DFT results

At the rVV10 level, monoclinic C2H2N4O12 (space group P21/c) (-2.4% isotropic strain within the (010) plane) shows a calculated Eg (direct) of 3.671 eV.